Computed values

Crystal; Space group; System; Method; Result
TiGaF6; R-3; Sn substituting for Ti, 1 in 4; PBEsol+DMFT; "largest lasting moment of a d shell in the paramagnet 0.978 μB; largest instantaneous moment of a d shell 1.244 μB"
LiZrMn2Se6; P-3m1; neutral Li-on-Mn antisite, 30-atom cell; PBEsol+DMFT; "largest lasting moment of a d shell in the paramagnet 3.380 μB; largest instantaneous moment of a d shell 3.585 μB"
Mo12SnPb3; Fm-3; -; PBEsol+DMFT; "largest lasting moment of a d shell in the paramagnet 0.000 μB; largest instantaneous moment of a d shell 1.779 μB; mass enhancement of the quasiparticles 1.131"
MnV2S6; C2/m; two-dimensional (2D) nanosheet, 2 layers thick; PBEsol+DMFT; "largest lasting moment of a d shell in the paramagnet 1.642 μB; largest instantaneous moment of a d shell 2.389 μB; mass enhancement of the quasiparticles 2.123"
TaFePt2; P4/mmm; neutral Ta vacancy, 32 atoms per supercell; PBEsol+DMFT; "largest lasting moment of a d shell in the paramagnet 1.780 μB; largest instantaneous moment of a d shell 2.320 μB"
Y3NiAlS7; P63; As atom occupying a S lattice site (site 3 of 3), 1 out of 14; PBEsol+DMFT; "largest lasting moment of a d shell in the paramagnet 1.551 μB; largest instantaneous moment of a d shell 1.719 μB"
ScHfRhCo (110) surface; F-43m; d_slab = 4.5 Å; PBEsol+DMFT; "largest lasting moment of a d shell in the paramagnet 0.188 μB; largest instantaneous moment of a d shell 1.442 μB; mass enhancement of the quasiparticles 1.188"
Zr2TiAl3 (10-10) surface; P63/mmc; d_slab = 4.7 Å; PBEsol+DMFT; "largest lasting moment of a d shell in the paramagnet 0.343 μB; largest instantaneous moment of a d shell 1.690 μB; mass enhancement of the quasiparticles 1.101"
Co2NiGa; P4/mmm; -; PBEsol+DMFT; "largest lasting moment of a d shell in the paramagnet 0.862 μB; largest instantaneous moment of a d shell 1.590 μB; mass enhancement of the quasiparticles 2.372"
CoAl6Si2; P31m; neutral Si vacancy, 27 atoms per supercell; PBEsol+DMFT; "largest lasting moment of a d shell in the paramagnet 0.044 μB; largest instantaneous moment of a d shell 1.296 μB"
Y2NiF8 (110) surface; C2/m; d_slab = 5.5 Å; PBEsol+DMFT; "largest lasting moment of a d shell in the paramagnet 1.928 μB; largest instantaneous moment of a d shell 1.946 μB"
MnRh2In; P4/mmm; Cd substituting for In, under -1% of biaxial strain in the (001) plane, 1 in 8; PBEsol+DMFT; "largest lasting moment of a d shell in the paramagnet 3.874 μB; largest instantaneous moment of a d shell 3.994 μB"
MnFeCo2Ni4; P4/mmm; Ir atom occupying a Co lattice site (next to 4 Mn and 8 Ni), 1 out of 8; PBEsol+DMFT; "largest lasting moment of a d shell in the paramagnet 3.089 μB; largest instantaneous moment of a d shell 3.372 μB"
MnFe2ZnN; P4/mmm; -; PBEsol+DMFT; "largest lasting moment of a d shell in the paramagnet 2.991 μB; largest instantaneous moment of a d shell 3.278 μB"
MnFe3Pt4Ni8; Pmm2; Au substituting for Pt (site 2 of 4), 25% Au; PBEsol+DMFT; "largest lasting moment of a d shell in the paramagnet 3.578 μB; largest instantaneous moment of a d shell 3.733 μB"
Hf2TaPt9; P4/mmm; Mo atom occupying a Hf lattice site, 1 out of 4; PBEsol+DMFT; "largest lasting moment of a d shell in the paramagnet 2.673 μB; largest instantaneous moment of a d shell 3.042 μB"
Sr2MgIr3Sb4; C222; Fe atom occupying an Ir lattice site (4-fold site), 1 out of 9; PBEsol+DMFT; "largest lasting moment of a d shell in the paramagnet 2.762 μB; largest instantaneous moment of a d shell 2.837 μB"
PdNi2InSb; P3m1; -; PBEsol+DMFT; "largest lasting moment of a d shell in the paramagnet 0.096 μB; largest instantaneous moment of a d shell 0.982 μB; mass enhancement of the quasiparticles 1.284"
NiGe; P4/nmm; -; PBEsol+DMFT; "largest lasting moment of a d shell in the paramagnet 0.030 μB; largest instantaneous moment of a d shell 0.978 μB; mass enhancement of the quasiparticles 1.160"
CrN (101) surface; I4/m; d_slab = 8.5 Å; PBEsol+DMFT; "largest lasting moment of a d shell in the paramagnet 2.247 μB; largest instantaneous moment of a d shell 2.770 μB"
MoGaO4; I41md; -; PBEsol+DMFT; "largest lasting moment of a d shell in the paramagnet 0.878 μB; largest instantaneous moment of a d shell 1.657 μB"
Y2RhPd; Fm-3m; (110) surface, 4.8 Å film; PBEsol+DMFT; "largest lasting moment of a d shell in the paramagnet 0.000 μB; largest instantaneous moment of a d shell 1.158 μB; mass enhancement of the quasiparticles 1.014"
Fe4Co3Ni; Pmmm; neutral Co vacancy (8-fold site), 32 atoms per supercell; PBEsol+DMFT; "largest lasting moment of a d shell in the paramagnet 2.401 μB; largest instantaneous moment of a d shell 2.680 μB"
Fe3GaAl; R-3m; -; PBEsol+DMFT; "largest lasting moment of a d shell in the paramagnet 1.213 μB; largest instantaneous moment of a d shell 2.057 μB; mass enhancement of the quasiparticles 2.991"